DFT results

Calculations on ordered Cd0.5Hg0.5As2 in F222 with PET-OMAD-S (machine-learned potential) yield a volume of 25.1 Å³/atom.
Calculations on PdPtB in P2/m ((2,2) superlattice) with r2SCAN yield a mean Pd–neighbor distance (3 nearest neighbors) of 2.158 angstrom and a mean Pt–neighbor distance (3 nearest neighbors) of 2.123 angstrom.
With HSE06+D3, we obtain for Al2SeSCl2 in Pm a volume of 25.3 Å³/atom.
Calculations on CdHgOTe in I212121 ((1,1) superlattice) with SevenNet-l3i5 (machine-learned potential) (remark: doubtful: it relaxed to a cell whose proportions differ from the given one's by over 8%) yield a formation energy per atom of -0.40 eV per atom.
Calculations on a sheet of InSb2Se (parallel-stacked bilayer, Sb on top of In) with HSE06+D3(BJ) yield an electronic density of states near the Fermi level (within about 0.2 eV) of 0.354 states/eV per atom.
Calculations on CdNiSn2N4 in I-4 ((1,1) superlattice) with BEEF-vdW yield a R(589 nm) of 25.33 %, a 589 nm refractive index of 2.708, an extinction coefficient k at 589 nm of 0.870, a 193 nm refractive index of 2.046 and an extinction coefficient k at 193 nm of 1.221.
With HSE06, we obtain for Sr2MnZnO2SeS in P3m1 (2 + 2 superlattice) (remark: doubtful: the result may have an error that comes from the set-up or the analysis) an absorption edge at α = 10 μm⁻¹ of 4.470 eV.
With WC, we obtain for MnFeW2P4 in P-3m1 (1 + 1 superlattice) a net magnetic moment μ of 0.20 μB/atom.
Calculations on MnPd4Ni3 in I4/mmm with vdW-DF2 (remark: doubtful: it includes the strain energy of another functional's geometry) yield a formation energy per atom of 0.09 eV per atom.
Calculations on Sr2HgSn in P4/mmm with HSE06 yield an electronic density of states near the Fermi level (within about 0.4 eV) of 0.314 states/eV per atom.
Calculations on MgZrNi4 in F-43m with EAM (force field) yield an isotropic Poisson ratio (VRH) of 0.323, a longitudinal sound speed in the polycrystalline material of 5.628 km s⁻¹, a v_t (polycrystal) of 2.875 km s⁻¹ and a Debye characteristic temperature from elastic data of 398.9 K.
With r2SCAN, we obtain for Heusler TaNi2Al an electronic density of states near the Fermi level (within about 0.4 eV) of 0.581 states/eV per atom, a G_H of 64.72 GPa, a Young's modulus (Voigt–Reuss–Hill average) of 176.1 GPa, a C11 of 257.9 GPa, a C12 of 186.6 GPa and a C44 of 96.48 GPa.
Calculations on CoIn2 in I4/mcm with HISS (remark: doubtful) yield an electronic density of states near the Fermi level (within about 0.4 eV) of 0.417 states/eV per atom.
With r2SCAN, we obtain for W2IrPt in P2/m ((4,4) superlattice) a density ρ of 20.73 g/cm³, a mean nearest-neighbour distance of 2.723 angstrom, a lattice constant a of 4.894 angstrom, a unit-cell parameter b of 2.762 angstrom, a unit-cell parameter c of 17.90 angstrom and an angle β between the conventional lattice vectors a and c of 90.06 deg.
Calculations on Sr3MgSe2S2 in P4mm ((2,2) superlattice) with PET-MAD-S 1.6 (machine-learned potential) yield a highest Γ-point phonon frequency of the simulation cell of 343.1 cm-1.
With r2SCAN, we obtain for RbKCu2C4 in Pmmm ((2,2) superlattice) a CBM effective mass of 0.41 m₀.